{"formula": "SSeSn", "case": "2D form, two layers, parallel, S over Se", "xc": "r2SCAN+D3(BJ)", "remark": "doubtful", "electron affinity [eV]": 5.05}
{"formula": "Al2TeSe", "case": "sheet, two layers, turned 180°, Se over a hollow", "xc": "LDA", "remark": "doubtful", "electron affinity [eV]": 3.69}
{"formula": "trigonal BiNaSeTe", "sg": "P3m1, No. 156", "case": "3 + 3 superlattice", "xc": "PBE", "volume [Å³/atom]": 36.7}
{"formula": "monoclinic ordered Cd₀.₂₅Hg₀.₂₅Zn₀.₅Se₀.₅Te₀.₅", "sg": "Pm, No. 6", "case": "1 + 1 superlattice", "xc": "Stillinger-Weber (force field)", "volume [Å³/atom]": 28.1}